Calculated properties

| Crystal | Symmetry | Case | Functional | Remark | Result |
|---|---|---|---|---|---|
| SnAg₂Pd₃ | P2/m, monoclinic | (001) face, 20.8 Å thick film | r²SCAN | - | surface energy per unit area 1.0 J m-2 |
| Al₄Au₃Ca₂Si₂ | Cmmm, orthorhombic | - | r²SCAN | - | volume per atom 20 A^3/atom |
| CuPt₃ | Cmmm, orthorhombic | - | HISS | - | electronic DOS in a window of about ±0.4 eV centered on the Fermi energy 0.557 states/eV per atom |
| WV₆Ge | Amm2, orthorhombic | neutral Ge_V defect (site 1 of 4), 32-atom host supercell, chemical potentials taken from the elemental phases | AM05 | doubtful: it includes the strain energy of another functional's geometry | E_form -1.1 eV |
| La₄SbP₂Se | P2/m, monoclinic | - | HSE06 | - | electronic DOS in a window of about ±0.4 eV centered on the Fermi energy 0.260 states/eV per atom |
| AgSrSi | P6₃/mmc, hexagonal | Ga_Si defect, on 1 of 8 sublattice sites | r²SCAN | - | electronic DOS in a window of about ±0.4 eV centered on the Fermi energy 0.672 states/eV per atom |
| In3Al3P5Sb | P3m1 | Ge substituting for Al (site 2 of 3), 1 in 12 | PET-OMAD-S (machine-learned potential) | - | energy of substitution 1.4 eV |
| GaAl7N7As | Pm | neutral Al vacancy (site 1 of 7), 32-atom cell | HSE06 | doubtful: the moment doesn't fit the electron count, so bands are partly filled on this k-mesh | computed max. energy gap near EF 0.639 eV; computed energy gap between occupied and unoccupied states 0.000 eV; net magnetic moment of the simulation cell (spin only) 2 μB; maximum site-projected spin moment 0.443 μB |